Simulation summary

- single interstitial Ca atom in a-SiBCN:H with 8% H, in the +2 charge state, mean over the most stable site of each cell: r2SCAN (remark: this method missed its lab check; the glass is a bond-switching model; the guest binds to a flaw of the glass in some cells) shortest interatomic distance from Ca 2.33 Å
- low-quartz SiO$_2$ (0001) surface covered with geminal silanols at 9.7 OH groups per nm², etch step (*O)SiCl3 + HCl(g) + H2O(g) → *OH + H2O(g) + SiCl4(g) (HCl breaking the last Si-O back bond, with H2O as the proton's relay; once the site has reacted with 1 HCl), simulation cell of 1.44 nm²: r2SCAN+rVV10 (remark: this method missed its lab check on barriers; a lower adsorbed state, with the proton already passed, may exist) activation energy from the adsorbed state 1.24 eV
- Al on Hf's site in a stack of monoclinic HfO2(010) between TiN(001) electrodes with 7.5 more O per nm², 10.8 Å from the electrode's outer plane at interface 2, in the monoclinic HfO2, at a site bonded to 7 O, 9.4×10¹³ per cm²: r2SCAN (remark: one site in one model; not checked against measurements) E$_{form}$ at the electrode's E$_F$, chemical potentials from fcc Al and hcp Hf 2.94 eV
- rebonded SB steps on clean Si(001)-(2×1), reaction SiH3CH3(g) → SiH2CH3* + H* (dissociative adsorption) at the two atoms of the upper terrace's last dimer (bare Si and bare Si), A = 4.73 nm² per surface cell: RPBE//r2SCAN+rVV10 (remark: r2SCAN+rVV10 missed its lab check on barriers; the steps were kept buckled, though a level form with spins is lower in some methods) ΔE‡ measured from the infinitely separated reactants 0.28 eV, barrier for the reverse reaction 1.92 eV
- addition reaction OsO$_4$ + Si$_2$H$_6$ → OsO$_2$(SiH$_3$O)$_2$ in the gas phase: r2SCAN-D4//ωB97X-D3(BJ) (remark: not checked against measurements) enthalpy barrier at 298 K with respect to the free reactants on the singlet potential energy surface 59.1 kJ/mol
- a-InGaZnO$_4$ at a low density of 5.24 g/cm³, Zn atom (neighbours O at 1.84, 1.90 and 1.96 Å; nearest metal In at 2.83 Å; 2.94 Å from the defect) at an O vacancy (charge +2; the missing O was bonded to 1 In, 1 Ga and 1 Zn; nearest metals In at 2.6 Å, Zn at 2.9 Å and Zn at 3.4 Å): r2SCAN (remark: not checked against measurements; a learned potential made the glass; includes a lasting rearrangement of the glass; without the cell's charged background, about 0.2 eV higher per unit of positive charge; with the core hole its sign may differ) Zn 1s BE shift (initial state only) vs. mean Zn BE of the defect-free film 0.92 eV, initial-state chemical shift of the Zn 1s XPS binding energy from the same atom's defect-free value 0.94 eV
- the gas-phase ion-pair formation e⁻ + TaO2(OH) → TaO(OH)⁺ + O⁻ + e⁻: B2GP-PLYP-D3(BJ)//ωB97X-D3(BJ) (remark: not checked against measurements) thermodynamic threshold (T = 0 K) 12.86 eV
- uncovered (0001) face of ruthenium, F atom (in F3W; bonded to W) of the adsorbed product of the step WF4* → WF3* + F* (earlier: WF6 dissociates at its bond to F, then the fragment gives F to the face), θ = 0.99 nm⁻²: r2SCAN+rVV10 (remark: the product may have lower forms) d(F–W) 1.88 Å, vertical distance above the highest heavy atom of the adsorbate-free surface 3.8 Å